Computed values

C4H12FeN10S4 (P-1) / r2SCAN+rVV10 / mean Bader basin volume (Fe): 8.6 Å³ / mean Bader basin volume (C): 8.6 Å³ / mean Bader basin volume (N): 13.2 Å³ / mean Bader basin volume (H): 3.3 Å³ / mean Bader basin volume (S): 28.1 Å³
tetragonal MgZr$_{2}$Nb (P4/mmm) / DFT-r2SCAN / mean Bader basin volume (Mg): 12.2 Å³ / mean Bader basin volume (Zr): 23.1 Å³ / mean Bader basin volume (Nb): 27.3 Å³
tetragonal Ru$_{2}$GaAl (P4/mmm) / DFT-r2SCAN / mean Bader basin volume (Ru): 18.9 Å³ / mean Bader basin volume (Ga): 10.8 Å³ / mean Bader basin volume (Al): 5.0 Å³
BiGaAl2S6 (C2/c) / r2SCAN+rVV10 / mean Bader basin volume (Bi): 23.5 Å³ / mean Bader basin volume (Ga): 12.9 Å³ / mean Bader basin volume (Al): 5.3 Å³ / mean Bader basin volume (S): 32.6 Å³
AuCsBr4 (C2/c) / r2SCAN+rVV10 / mean Bader basin volume (Cs): 37.3 Å³ / mean Bader basin volume (Au): 24.0 Å³ / mean Bader basin volume (Br): 37.0 Å³
orthorhombic ZrFeSi$_{2}$ (Pnma) / DFT-r2SCAN / mean Bader basin volume (Zr): 13.0 Å³ / mean Bader basin volume (Fe): 12.9 Å³ / mean Bader basin volume (Si): 15.4 Å³
orthorhombic Nb$_{14}$SnSb (Cmmm) / DFT-r2SCAN / mean Bader basin volume (Nb): 17.8 Å³ / mean Bader basin volume (Sn): 21.9 Å³ / mean Bader basin volume (Sb): 23.3 Å³
monoclinic USbSe$_{4}$ (C2/m) / r2SCAN+rVV10 / mean Bader basin volume (U): 19.9 Å³ / mean Bader basin volume (Sb): 22.2 Å³ / mean Bader basin volume (Se): 33.5 Å³
orthorhombic Pd$_{2}$Pt$_{3}$Ga$_{8}$ (Cmmm) / DFT-r2SCAN / mean Bader basin volume (Pd): 19.4 Å³ / mean Bader basin volume (Pt): 21.0 Å³ / mean Bader basin volume (Ga): 14.2 Å³
tetragonal Ba$_{2}$Zn$_{4}$Sn$_{3}$Ge (P$\bar{4}$m2) / DFT-r2SCAN / mean Bader basin volume (Ba): 27.1 Å³ / mean Bader basin volume (Zn): 19.0 Å³ / mean Bader basin volume (Sn): 30.1 Å³ / mean Bader basin volume (Ge): 26.1 Å³
rhombohedral Sc$_{4}$CuZn$_{2}$Ga (R$\bar{3}$m) / DFT-r2SCAN / mean Bader basin volume (Sc): 12.1 Å³ / mean Bader basin volume (Cu): 23.7 Å³ / mean Bader basin volume (Zn): 23.4 Å³ / mean Bader basin volume (Ga): 26.5 Å³
monoclinic AgIn$_{5}$Te$_{8}$ (C2) / r2SCAN+rVV10 / mean Bader basin volume (Ag): 25.2 Å³ / mean Bader basin volume (In): 24.7 Å³ / mean Bader basin volume (Te): 42.6 Å³
orthorhombic YRhAl$_{2}$ (Cmcm) / DFT-r2SCAN / mean Bader basin volume (Y): 15.9 Å³ / mean Bader basin volume (Rh): 33.0 Å³ / mean Bader basin volume (Al): 13.2 Å³
hexagonal Ce$_{3}$Co$_{11}$B$_{4}$ (P6/mmm) / DFT-r2SCAN / mean Bader basin volume (Ce): 17.5 Å³ / mean Bader basin volume (Co): 11.8 Å³ / mean Bader basin volume (B): 8.0 Å³
Ba2Zn4InSi3 (P-4m2) / DFT-r2SCAN / mean Bader basin volume (Ba): 25.2 Å³ / mean Bader basin volume (Zn): 17.2 Å³ / mean Bader basin volume (In): 24.2 Å³ / mean Bader basin volume (Si): 24.2 Å³
monoclinic Co$_{2}$Rh$_{3}$ (C2/m) / DFT-r2SCAN / mean Bader basin volume (Co): 10.4 Å³ / mean Bader basin volume (Rh): 14.5 Å³
tetragonal Cs$_{3}$Sr$_{2}$I$_{2}$Cl$_{5}$ (I4/mmm) / r2SCAN+rVV10 / mean Bader basin volume (Cs): 41.8 Å³ / mean Bader basin volume (Sr): 18.1 Å³ / mean Bader basin volume (I): 62.2 Å³ / mean Bader basin volume (Cl): 36.6 Å³
C34H8Cu4F20 (P-1) / r2SCAN+rVV10 / mean Bader basin volume (Cu): 16.8 Å³ / mean Bader basin volume (C): 8.6 Å³ / mean Bader basin volume (H): 6.5 Å³ / mean Bader basin volume (F): 15.3 Å³
orthorhombic YCoAg (Cmcm) / DFT-r2SCAN / mean Bader basin volume (Y): 15.7 Å³ / mean Bader basin volume (Co): 18.7 Å³ / mean Bader basin volume (Ag): 24.6 Å³
hexagonal Cr$_{4}$InGeC$_{2}$ (P$\bar{6}$m2) / DFT-r2SCAN / mean Bader basin volume (Cr): 9.9 Å³ / mean Bader basin volume (In): 22.0 Å³ / mean Bader basin volume (Ge): 19.2 Å³ / mean Bader basin volume (C): 10.7 Å³
cubic GeV$_{4}$Te$_{4}$S$_{4}$ (F$\bar{4}$3m) / DFT-r2SCAN / mean Bader basin volume (Ge): 20.6 Å³ / mean Bader basin volume (V): 10.5 Å³ / mean Bader basin volume (Te): 33.5 Å³ / mean Bader basin volume (S): 29.0 Å³
orthorhombic ScTi$_{2}$Al (Cmcm) / DFT-r2SCAN / mean Bader basin volume (Sc): 13.5 Å³ / mean Bader basin volume (Ti): 16.7 Å³ / mean Bader basin volume (Al): 29.3 Å³
TiV2Ru (Immm) / DFT-r2SCAN / mean Bader basin volume (Ti): 9.8 Å³ / mean Bader basin volume (V): 12.6 Å³ / mean Bader basin volume (Ru): 20.6 Å³
orthorhombic Cs$_{4}$RbBr$_{5}$ (Immm) / r2SCAN+rVV10 / mean Bader basin volume (Cs): 40.7 Å³ / mean Bader basin volume (Rb): 30.9 Å³ / mean Bader basin volume (Br): 48.7 Å³
hexagonal TmAgSn (P$\bar{6}$2m) / DFT-r2SCAN / mean Bader basin volume (Tm): 17.4 Å³ / mean Bader basin volume (Ag): 22.3 Å³ / mean Bader basin volume (Sn): 28.7 Å³
monoclinic IrBr$_{3}$Cl (Cc) / r2SCAN+rVV10 / mean Bader basin volume (Ir): 15.5 Å³ / mean Bader basin volume (Br): 28.8 Å³ / mean Bader basin volume (Cl): 28.2 Å³
tetragonal BaAc$_{2}$MnS$_{5}$ (I4/mcm) / r2SCAN+rVV10 / mean Bader basin volume (Ba): 27.5 Å³ / mean Bader basin volume (Mn): 12.9 Å³ / mean Bader basin volume (Ac): 23.3 Å³ / mean Bader basin volume (S): 29.2 Å³
rhombohedral La$_{3}$MgZn$_{4}$ (R$\bar{3}$m) / DFT-r2SCAN / mean Bader basin volume (La): 25.0 Å³ / mean Bader basin volume (Mg): 9.3 Å³ / mean Bader basin volume (Zn): 28.1 Å³
AuRhSe2 (R-3m) / DFT-r2SCAN / mean Bader basin volume (Au): 29.2 Å³ / mean Bader basin volume (Rh): 15.4 Å³ / mean Bader basin volume (Se): 21.6 Å³
fergusonite GdNbO$_{4}$ / DFT-r2SCAN / mean Bader basin volume (Gd): 13.8 Å³ / mean Bader basin volume (Nb): 9.7 Å³ / mean Bader basin volume (O): 13.2 Å³
orthorhombic Li$_{4}$SnSe$_{4}$ (Pnma) / DFT-r2SCAN / mean Bader basin volume (Li): 4.0 Å³ / mean Bader basin volume (Sn): 20.9 Å³ / mean Bader basin volume (Se): 42.5 Å³
tetragonal Hf$_{2}$FePt (P4/mmm) / DFT-r2SCAN / mean Bader basin volume (Hf): 13.8 Å³ / mean Bader basin volume (Fe): 17.4 Å³ / mean Bader basin volume (Pt): 23.2 Å³